DFT results

a mean-field microkinetic model on optB88-vdW//rev-vdW-DF2 (worse than guessing on published processes) gives thermal ALD of Rh on Rh(111) from Rh(hfac)(CO)2, then NH3 (doses: 10 Pa for 2 s then 100 Pa for 10 s, with 5 s purges, hfac: hexafluoroacetylacetonate) (remark: this model missed its lab check; the model has no sink for the precursor's carbon, so any that stays limits growth) a low-temperature edge of the ALD window for temperatures scanned from 50 to 400 °C of 350 °C.